MACE-MPA-0 (machine-learned potential) gives Bi2O2Te [I4/mmm] (remark: without LO-TO splitting) a highest-frequency Γ mode without LO–TO splitting of 398 cm-1.
r2SCAN predicts that W3HfTa2 [Cmmm] has a density of states within about 0.2 eV of the Fermi energy of 0.926 states/eV per atom, a Drude ħω_p (rms average over x, y and z) of 6.970 eV and a ⟨ρλ⟩ (orientational average) of 6.550 10⁻¹⁶ Ω m².
HSE06 predicts that NiCuBa2O4 [C2/m] (-2% biaxial strain in the (001) plane) (remark: without LO-TO splitting) has a highest-frequency Γ mode without LO–TO splitting of 593 cm-1.
r2SCAN+rVV10 predicts that Hf2S2SeTe [P3m1] has a lowest zone-center optical phonon frequency (negative if imaginary) of 20.77 cm-1.